Calculated properties

Q: What does hybrid DFT (HSE06) give for chalcopyrite ZnGeSb$_{2}$ (I$\bar{4}$2d)?
A: The theoretical largest eigenvalue gap in the neighborhood of the Fermi level is 0.486 eV and the theoretical occupied-unoccupied gap is 0.486 eV.

Task: estimate the HISS result for a (100)-oriented tetragonal Pt$_{4}$Zn$_{3}$Ga surface (I4/mmm) (film 10.0 angstroms in thickness).
Answer: electronic DOS in a window of about ±0.2 eV centered on the Fermi energy 0.284 states/eV per atom

Q: What does PET-MAD-S 1.6 (machine-learned potential) give for a neutral Kr interstitial in AgCd2AlSe4 (I-42m) (32-atom cell, from the pure elements)?
A: The ΔE$_{f}$ is 2.9 eV.

Q: What does DFT (r2SCAN) give for lanthanum on the yttrium site in orthorhombic Y$_{2}$Pd$_{4}$InGe$_{3}$ (C222) (sublattice concentration 1/6)?
A: The electronic DOS in a window of about ±0.4 eV centered on the Fermi energy is 0.529 states/eV per atom.

Q: What does DFT (PBEsol) give for a (101)-oriented tetragonal Zr$_{4}$Ag surface (I4/m) (film 7.1 angstroms in thickness)?
A: The specific surface energy is 1.9 J/m2.

Task: estimate the vdW-DF3-opt1 result for a film with its surfaces parallel to the (010) planes of WSi$_{2}$C$_{3}$ (roughly 14 angstroms thick, using the ordered phase's crystallographic axes).
Answer: electronic DOS in a window of about ±0.2 eV centered on the Fermi energy 0.321 states/eV per atom

Task: estimate the vdW-DF2 result for a neutral strontium vacancy in tetragonal Sr$_{2}$Pd$_{3}$AgBi$_{4}$ (P$\bar{4}$m2) (30-site supercell).
Answer: electronic DOS in a window of about ±0.4 eV centered on the Fermi energy 0.480 states/eV per atom

Q: What does DFT (PBEsol) give for a (100)-oriented tetragonal BaMnFeAs$_{2}$ surface (I$\bar{4}$m2) (film 7.9 angstroms in thickness) (remark: doubtful)?
A: The electronic DOS in a window of about ±0.2 eV centered on the Fermi energy is 0.687 states/eV per atom, the spin polarization near the Fermi level is -5.57 % and the largest atomic spin magnetic moment is 3.280 Bohr magnetons.